We ran band alignment (HSE06, as a correction to r2SCAN) on the (001) surface of DyNbO4 in I41/a (remark: 4f levels left out) and found that its ΔE_c relative to InP (HSE06) is 1.18 eV, its HSE06 hole injection barrier from InP is 2.92 eV and its HSE06 limiting barrier height from InP at the most stable surface is 1.18 eV. We ran band alignment (HSE06, as a correction to r2SCAN) on the (121) surface of NdGaO3 in Pnma (against: InP) (remark: about 0.6 eV more on a face of like energy; 4f levels left out) and found that its ΔE_c relative to InP (HSE06) is 1.95 eV. When a (211)-oriented pyrochlore lanthanum zirconate surface is calculated with band alignment (HSE06, as a correction to r2SCAN), the ΔE_c relative to InP (HSE06) is 3.50 eV, the HSE06 hole injection barrier from InP is 0.80 eV and the HSE06 limiting barrier height from InP at the most stable surface is 0.80 eV. We ran band alignment (HSE06, as a correction to r2SCAN) on a (11-2)-oriented monoclinic Lu2ScAlO6 surface in P21/c (against: InP) and found that its ΔE_c relative to InP (HSE06) is 2.97 eV, its HSE06 hole injection barrier from InP is 2.21 eV and its HSE06 limiting barrier height from InP at the most stable surface is 2.21 eV. We ran band alignment (HSE06, as a correction to r2SCAN) on a (010)-oriented monoclinic ThHfO4 surface in C2/c (against: InP) (remark: about 0.9 eV more on a face of like energy) and found that its ΔE_c relative to InP (HSE06) is 2.32 eV.